DFT results

- GdBiSe$_3$ (Pnma): r²SCAN crystallographic density D$_x$ 7.35 g/cm³, formation energy ΔE$_{cp}$ relative to the most competing phases 53 meV atom⁻¹, cohesive energy E$_c$ 4.01 eV atom⁻¹
- Ag$_2$Ga$_2$Se$_3$S (C2), interstitial O atom (O$_{i}$): the study of a defect (r2SCAN, against HSE06's band edges) E$_{form}$ (mid-gap Fermi level, growth conditions favoring the defect) 1.71 eV, formation energy of the interstitial with the Fermi level at midgap, referenced to the pure element -0.50 eV